HSE06 + spin-orbit coupling predicts that In₀.₇₅Al₀.₁₈₇₅Ga₀.₀₆₂₅As/In₀.₄₃₇₅Al₀.₃₁₂₅Ga₀.₂₅As₀.₈₇₅Sb₀.₁₂₅ on InP(001) has an electron barrier from In₀.₇₅Al₀.₁₈₇₅Ga₀.₀₆₂₅As into In₀.₄₃₇₅Al₀.₃₁₂₅Ga₀.₂₅As₀.₈₇₅Sb₀.₁₂₅ of 0.269 eV, a hole barrier from In₀.₇₅Al₀.₁₈₇₅Ga₀.₀₆₂₅As into In₀.₄₃₇₅Al₀.₃₁₂₅Ga₀.₂₅As₀.₈₇₅Sb₀.₁₂₅ of -0.0368 eV, a calculated bandgap of In₀.₇₅Al₀.₁₈₇₅Ga₀.₀₆₂₅As of 0.765 eV and a calculated bandgap of In₀.₄₃₇₅Al₀.₃₁₂₅Ga₀.₂₅As₀.₈₇₅Sb₀.₁₂₅ of 0.998 eV.